Calculated properties

compound & space group & case & functional & remark & result \\
\hline
Al(N(CH$_{3}$)$_{2}$)2Cl* dissociation to Al(N(CH$_{3}$)$_{2}$)Cl* + N(CH$_{3}$)$_{2}$* on the Al/Sc termination of Al$_{3}$Sc(111) & - & - & harmonic transition-state theory on optB88-vdW//rev-vdW-DF2 & the same calculation in rev-vdW-DF2 missed its lab check on barriers & log10 k$_{fwd}$ (s⁻¹) at 200 °C 6.1; log10 k$_{fwd}$ (s⁻¹) at 300 °C 7.3; log10 k$_{fwd}$ (s⁻¹) at 400 °C 8.2; common logarithm of the rate constant of the back reaction in s⁻¹ per site, at 300 °C and unit coverages 7.7; log10 γ at 300 °C, γ = reaction probability per gas-surface collision 0.0 \\
tetragonal CrTa$_{2}$B$_{2}$ & P4/mbm, tetragonal & r2SCAN structure & HSE06 + Boltzmann transport with a constant mean free path & the same calculation in r2SCAN missed its lab check & single-band carrier concentration at 295 K from the absolute value of the mean R$_{H}$ 1.03 ×10²² cm⁻³; Hall mobility at 295 K normalized to a 1 nm mean free path 1.95 cm²/Vs \\
gaseous ZrCp2 & - & name: bis(cyclopentadienyl)zirconium & binary-encounter-Bethe (BEB) theory on Hartree-Fock orbitals with an ωB97M-V threshold & not checked against measurements; Hartree-Fock's electronic state may differ from DFT's & total electron-impact ionization cross section Q$_{ion}$(50 eV) 26.7 Å²; total electron-impact ionization cross section Q$_{ion}$(70 eV) 27.7 Å²; total electron-impact ionization cross section Q$_{ion}$(100 eV) 26.6 Å²; total electron-impact ionization cross section Q$_{ion}$(200 eV) 20.7 Å²; total electron-impact ionization cross section Q$_{ion}$(500 eV) 12.0 Å²; total electron-impact ionization cross section Q$_{ion}$(1000 eV) 7.26 Å² \\
a single Co adatom on one layer of pseudomorphic Ag on Mo(110) & - & - & transition-state theory on PBEsol with r2SCAN+rVV10's prefactor & not checked against measurements; the clean slab's structure differs between functionals; the added element's arrangement is assumed & per-path rate constant for hopping in the lowest-barrier direction at 25 °C 4.3e+06 s⁻¹; per-path rate constant for hopping in the lowest-barrier direction at 100 °C 6.2e+07 s⁻¹; per-path rate constant for hopping in the lowest-barrier direction at 250 °C 1.3e+09 s⁻¹; per-path rate constant for hopping in the lowest-barrier direction at 400 °C 7e+09 s⁻¹ \\
alpha-Al2O3 & R-3c & P on Al's site, charge -1, spin 1/2, about C3 symmetry, nucleus: Al with 6 O at 1.87 to 1.98 Å, 3.18 Å from the atom with the most spin & DFT-HSE06 & the isotropic part lacks core polarization & a$_{iso}$(²⁷Al) -5.84 MHz; ²⁷Al anisotropic hyperfine constant b (A∥ = a + 2b) 0.95 MHz \\
gaseous IrH2F & - & name: fluorodihydridoiridium & B2GP-PLYP-D3(BJ)//ωB97X-D3(BJ) & not checked against measurements & IE_v 9.63 eV; adiabatic ionization energy 9.50 eV; vertical electron affinity (VEA) 1.06 eV; adiabatic electron affinity 2.37 eV; vertical detachment energy of the anion 2.64 eV \\
one Ne atom on free-standing monolayer h-BN with a four-atom hole (one N and its three neighbours) whose 6 rim atoms are replaced by O & - & at the transition state for passing through & r2SCAN+rVV10 & - & substrate deformation energy 0.00 eV; net spin magnetisation 0.00 Bohr magnetons \\
[SiH(OH)(BH$_{3}$)(SiH$_{3}$)]⁻ + H$_{2}$O$_{2}$ → [Si(OH)$_{2}$(BH$_{3}$)(SiH$_{3}$)]⁻ + H$_{2}$O (in water) & - & undissociated molecules at 1 mol/L in pure water, no explicit solvent & ωB97M-V/C-PCM//B3LYP-D4 & checked against only a few measurements & change in Gibbs energy on reaction at 25 °C -429.0 kJ mol⁻¹ \\
V_O–F complex near the a-HfO$_{2}$/a-InGaZnO$_{4}$ interface & - & 5.7 Å into the amorphous HfO2 from interface 1 & HISS & one site in one model; shallow levels aren't counted & stable charge state q for any E$_{F}$ in the a-InGaZnO$_{4}$ gap 1 e \\
Al-on-Ni antisite defect 1.4 Å under the Al-terminated (100) face of NiAl & - & - & rev-vdW-DF2 & this method missed its lab check on pure metals; the clean slab may be magnetic & formation energy of substitutional Al on the Ni site, referenced to solid Al and ferromagnetic solid Ni 1.62 eV \\
an isolated pair of neutral Tc and Pt atoms & - & lowest electronic state found, head-on collision, by centre-of-mass energy & scalar-relativistic Hartree-Fock & not checked against measurements; lacks spin-orbit coupling, which matters here & classical turning point at 1 eV 2.080 Å; classical turning point at 3 eV 1.946 Å; classical turning point at 10 eV 1.712 Å; classical turning point at 30 eV 1.454 Å; classical turning point at 100 eV 1.191 Å \\
H–Ge(100)(2×1) with one Ge–H bond per dimer atom & - & band of the antisymmetric deformation of CH3 bonded to Si (6 modes per cell) at the reacting site after the step Ge-H* + SiMe3(NMe2) → Ge-SiMe3* + HNMe2, 1.3 nm² cell & DFT-PBEsol & the product may have lower forms & harmonic band position averaged over modes with intensities as weights 1375 cm-1 \\
the gas-phase dissociation n-C3F7OCF=CF2 → CF2OCFCF2 + C2F5 & - & parent molecule: perfluoro(propyl vinyl ether) & ωB97M-V//ωB97X-D3(BJ) & not checked against measurements & energy required to break the bond at T = 0 K 3.95 eV \\
aqueous conversion of [Cd(HPO4)(H2O)5] (octahedral, singlet, ligand bound by 1 phosphoryl O, protonated at phosphoryl O) to [Cd(HPO4)(H2O)4] (square pyramidal, singlet, ligand bound by 1 phosphoryl O, protonated at phosphoryl O) & - & balanced by liquid water; ligand, in any protonation state: phosphate & ωB97M-V/SMD//B3LYP-D4 with 12 explicit outer waters and a learned potential's vibrations & not checked against measurements; unsure by about 10 kJ/mol & standard Gibbs energy change (ΔG°, 25 °C) 19.0 kJ mol⁻¹ \\
amorphous SiO$_{2}$ surface at a coverage of 4.1 OH per nm² & - & S atom (in O2S; bonded to 2 O, and to O of the surface) of reacted SO2 (inserted into a surface Si-O bond), coverage 0.69 per nm² & HSE06 ΔSCF on r2SCAN+rVV10 geometries & not checked against measurements; one small patch, and a learned potential made the glass; the surface is metastable, as it has a lower form; other products may be lower & shift in S 2p3/2 core ionisation energy relative to sulfur attached to 2 O in SO$_{2}$ gas -0.58 eV \\
beta-Si$_{3}$N$_{4}$ & - & P$_\text{Si}$ center, net spin 0 μB at charge +1 and 1 μB at charge 0 & DD-r2SCAN & one charge is never the lowest (negative U) & total mass-weighted distortion ΔQ (+1/0) 2.02 amu^½ Å; largest atom displacement on changing charge state, +1/0 0.24 Å \\